substitutional carbon (C_O) near the interface in an amorphous HfO2-on-InGaZnO4 stack, both layers amorphous, 6.7 angstroms inside the InGaZnO4 (amorphous) from interface 1 by HSE (remark: one site in one model; one charge is only metastable; includes a wider rearrangement of the stack; an unsure charge correction; this method missed its lab check) -> transition level above valence band of amorphous InGaZnO4 (+6/+4) 3.72 eV
rutile GeO2 in P42/mnm, Al on Ge's site next to F on O's site, charge 0 by r²SCAN (remark: such values missed their lab check) -> initial-state O 1s binding-energy shift from the perfect crystal (mean over 4 atoms 2.9 Å from the defect's centre) 0.15 eV, initial-state O 1s binding-energy shift from the perfect crystal (mean over 2 atoms 3.5 Å from the defect's centre) 0.21 eV, initial-state Ge 2p binding-energy shift from the perfect crystal (one atom 3.6 Å from the defect's centre) -0.20 eV, initial-state O 1s binding-energy shift from the perfect crystal (one atom 4.6 Å from the defect's centre) 0.31 eV
zinc-blende ZnS in F-43m, calcium incorporated on the zinc sublattice (Ca_Zn), chemical potentials referenced to the elemental phases by r2SCAN with HSE06 band edges (remark: not checked against measurements) -> formation energy with Fermi level in mid gap -1.57 eV, most stable charge with Fermi level in mid gap 0.00 e
monoclinic HfO2 in P21/c, C on O's site next to Ta on Hf's site, in its lowest form at each charge by r²SCAN (remark: one charge would lose its carrier to a band; not checked against measurements) -> transition level above valence band (-1/-2) 4.73 eV, pressure coefficient of the transition level's height above the valence band (-1/-2) 25 meV/GPa, pressure coefficient of the transition level's depth below the conduction band (-1/-2) -19 meV/GPa
sinoite (Si2N2O), copper incorporated on the silicon sublattice (Cu_Si), M_tot = 2 μ_B at q = -1, M_tot = 1 μ_B at q = -2 by HISS (remark: such barriers missed their lab check, and real ones can be far lower) -> classical capture barrier from the configuration-coordinate curves (hole capture at charge -2) 1.66 eV, Marcus capture barrier (hole capture at charge -2) 1.42 eV
CH3CH2I(ads) on N(CH3)2-precovered Mo(110) with a N(CH3)2 areal density of 4.5 × 10^14 cm⁻², simulation cell of 1.12 nm² in the surface plane by optB88-vdW//rev-vdW-DF2 (remark: the same calculation in rev-vdW-DF2 missed its lab check on clean surfaces; the program warned about an electronic state; the layer rearranges into a higher form than its reference, and a lower one may exist) -> adsorption energy (negative if bound) -0.72 eV, change in adsorption energy from the clean surface (positive if weaker) 0.69 eV
F-covered AlN(0001) (3 F per 4 topmost Al), surface F atom (bonded to Al; 0.1 Å below the adsorbate-free surface's top heavy atom; one of 5 alike) beside intact adsorbed HNMe2, adsorption density 1.00 nm⁻² by r2SCAN ΔSCF on r2SCAN+rVV10 geometries (remark: its lab check passed, but had no case like this; the slab has an unscreened polarization field; the slab's own field lowers the top's lines by roughly 0.55 eV against the substrate's; a bond of the surface opens) -> core-level F 1s binding energy (from the vacuum level of the adsorbate-free surface, calibrated to one measured line) 690.48 eV
polar orthorhombic (Pca21) Hf0.5Zr0.5O2 with Ba on 6.25% of the cation sites and W on 6.25% of the cation sites, stress-free, one quasi-random Hf14Zr14Ba2W2O64 cell by r2SCAN+rVV10 (remark: not checked against measurements) -> mean optical permittivity 4.96
WC in P-6m2, vacancy-mediated migration of iron, substitutional on the C site, paired with V_C by optB86b-vdW on r2SCAN geometries (remark: not checked against measurements) -> solute-vacancy binding energy (positive if they attract) 1.61 eV
SiO2(101) surface (α-cristobalite) bearing 4.9 OH/nm² as single silanols, reaction O-Hf(NEtMe)3* + AcOH → O-Hf(NEtMe)2(OAc)* + HNEtMe (co-reactant's ligand exchange; following O-H* + Hf(NEtMe)4 → O-Hf(NEtMe)3* + HNEtMe; the grafted Hf is bonded to one O and one OH of the surface), 1.63 nm² slab cell by r2SCAN+rVV10 (remark: the saddle may be that of another motion) -> zero-point correction to the activation barrier (from the adsorbed state) -0.01 eV
amorphous In-Ga-Zn-O (In:Ga:Zn = 2:1:1), Ga atom (with a share of the trapped electrons; neighbours O at 1.88, 2.01, 2.02 and 2.04 Å; nearest metal Ga at 2.64 Å; 1.94 Å from the defect) at an O vacancy with one H 2.1 Å away (charge -1; as H on metal; the missing O was bonded to 2 Ga and 1 Zn; the metals nearest to the vacant site are Ga at 1.6 Å, Zn at 1.9 Å, Ga at 1.9 Å, Ga at 2.7 Å and Zn at 3.4 Å) by r2SCAN ΔSCF (remark: not checked against measurements; a learned potential made the glass; it may ionize in a larger cell; metals trap two of the electrons, and in HSE06 such forms are almost never as stable as charge +1; without the cell's charged background, about 0.2 eV higher per unit of positive charge) -> core-level Ga 2p binding-energy shift (relative to its element's mean in the defect-free film) -0.25 eV
TiN(111), with a full layer of NH in the places of the next N, In atom (in C2H6In; bonded to 2 C, and to 2 N of the surface) of the adsorbed product of the step N-H* + InMe3 → N-InMe2* + CH4, coverage 1.08 per nm² by PBEsol ΔSCF on r2SCAN+rVV10 geometries (remark: its lab check passed, but had no case like this; an idealized termination; its calibration, in a metal, may not carry over; the product may have lower forms; the hole is probably overscreened in this small cell) -> core-level In 3d5/2 binding energy (from the Fermi level, calibrated to one measured line) 444.61 eV
bare bixbyite Sc2O3(111), reaction Sc* + TaCl5(g) → [1 Ta in Sc's place, with 2 Cl adsorbed]* + ScCl3(g) at a top Sc atom (originally bonded to 5 O), 1.67 nm² cell by RPBE//r2SCAN+rVV10 (remark: not checked against measurements) -> reaction energy of the conversion -2.71 eV
hexagonal GaN, vacancy–sulfur defect pair (Va_N–S_N), charge +1, spin 1/2, about C1 symmetry, nucleus: Ga with 4 N at 1.94 to 1.95 Å, 5.46 Å from the atom with the most spin by HSE (remark: the isotropic part lacks core polarization) -> isotropic ⁶⁹Ga hyperfine coupling a 45.9 MHz, axial ⁶⁹Ga hyperfine coupling b (A∥ = a + 2b) 2.01 MHz
a single Pd adatom at an A step (with a square microfacet) of Cu(111) by RPBE -> energy at the step's foot relative to the terrace -0.671 eV
transition state of the gas-phase protolysis Ti(N(CH3)2)4 + (CH3)3CNH2 → Ti((CH3)3CNH)(N(CH3)2)3 + HN(CH3)2, singlet PES by ωB97X-D3(BJ) -> H-N distance (forming bond) 1.25 Å, H-N Mayer bond order (forming bond) 0.48